ZnO [F-43m], -2.4% uniaxial deformation along [001] / mBEEF (remark: doubtful: the cell isn't fully relaxed) / ΔE vs. the undeformed cell 0.146 meV atom⁻¹ / σ_uniaxial (tensile > 0) -2.587 GPa